DFT results

gold (Au) (Fm-3m), substitutional Hf on the Au site at the 1/2⟨110⟩ edge dislocation, b = 1/2⟨110⟩, line direction ⟨112⟩, slip plane (111), defect spacing of 10.0 Å along the line by DFT-PBEsol => Hf nearest-neighbour distance at the dislocation core 2.81 angstrom, Löwdin atomic charge of Hf at the dislocation core -0.13 e, separation between the most favourable binding site and the centre of the dislocation core 1.5 angstrom, excess Voronoi cell volume at its preferred segregation site in the solute-free core 4.0 %
an extra Hf atom in hydrogenated amorphous silicon nitride (SiN:H) with 20% H, charge +1, mean over cells' lowest sites by DFT (r2SCAN) (remark: this method missed its lab check; the glass is a bond-switching model; charge or spin leaves the guest in some cells) => d_min(Hf–X), X = any neighbouring atom 1.91 angstrom